Computed values

r²SCAN predicts that a neutral Al-on-In antisite defect in In2Ga4AlSb7 in Imm2 (28-atom host supercell) has a mean outward shift of the defect site's first shell of neighbours of -0.123 Å and a largest shift of a host atom of 0.139 Å. HSE06 predicts that a neutral O vacancy (site 3 of 4) in ordered Mg0.375Cd0.375Zn0.25O in C2/m (32-atom host supercell) has a mean outward shift of the defect site's first shell of neighbours of -0.010 Å and a largest shift of a host atom of 0.221 Å. r²SCAN gives a neutral S-on-Ti antisite defect in TiS2 in I4/m (36-atom host supercell) a mean outward shift of the defect site's first shell of neighbours of 0.031 Å and a largest shift of a host atom of 0.162 Å. PBEsol gives a neutral Fe-on-Ge antisite defect (site 2 of 3) in ZrFe6Ge6 in P6/mmm (39-atom host supercell) (remark: not the ground state) a mean outward shift of the defect site's first shell of neighbours of 0.037 Å and a largest shift of a host atom of 0.109 Å. r²SCAN gives a neutral Zn vacancy in ZrZn3 in Pm-3m (32-atom host supercell) a mean outward shift of the defect site's first shell of neighbours of 0.072 Å and a largest shift of a host atom of 0.189 Å. r²SCAN gives a neutral In-on-Ag antisite (11-fold site) in Ni4Ag3In3 in P-3m1 (30-atom cell) a mean outward shift of the defect site's first shell of neighbours of 0.025 Å and a largest shift of a host atom of 0.101 Å. r²SCAN gives a neutral Bi-on-P antisite defect in Ba5Bi2P in P-1 (32-atom host supercell) a mean outward shift of the defect site's first shell of neighbours of 0.214 Å and a largest shift of a host atom of 0.346 Å. PBEsol gives a neutral Al vacancy (site 5 of 5) in Ga2Al5P4As3 in P1 (28-atom cell) a mean outward shift of the defect site's first shell of neighbours of -0.082 Å and a largest shift of a host atom of 0.163 Å. HSE06 gives a neutral Se vacancy in K2PdSe2 in Immm (35-atom cell) a mean outward shift of the defect site's first shell of neighbours of -0.010 Å and a largest shift of a host atom of 0.101 Å. r²SCAN predicts that a neutral Ta vacancy (3-fold site) in Ta3GaC2 in P63/mmc (48-atom host supercell) has a mean outward shift of the defect site's first shell of neighbours of -0.004 Å and a largest shift of a host atom of 0.117 Å. r²SCAN gives a neutral W vacancy (site 2 of 3) in ordered TaW2.5Mo0.5 in Pbam (32-atom host supercell) a mean outward shift of the defect site's first shell of neighbours of -0.025 Å and a largest shift of a host atom of 0.032 Å. r²SCAN gives a neutral N vacancy (site 1 of 2) in Ta2N in P-31m (27-atom cell) a mean outward shift of the defect site's first shell of neighbours of -0.005 Å and a largest shift of a host atom of 0.021 Å. PBEsol predicts that a neutral Co vacancy (site 1 of 3) in YCo3 in C2/m (36-atom host supercell) has a mean outward shift of the defect site's first shell of neighbours of 0.047 Å and a largest shift of a host atom of 0.082 Å. r²SCAN predicts that a neutral Ba vacancy (site 2 of 2) in Ba3MgFe2O9 in P-3m1 (30-atom cell) has a mean outward shift of the defect site's first shell of neighbours of 0.004 Å and a largest shift of a host atom of 0.318 Å. r²SCAN gives a neutral Pb vacancy (site 1 of 4) in Pb7Se6Te in R-3m (42-atom host supercell) a mean outward shift of the defect site's first shell of neighbours of 0.052 Å and a largest shift of a host atom of 0.146 Å. r²SCAN gives a neutral Sb vacancy (5-fold site) in BaAgCuSb2 in P4/nmm (30-atom host supercell) a mean outward shift of the defect site's first shell of neighbours of -0.120 Å and a largest shift of a host atom of 0.354 Å.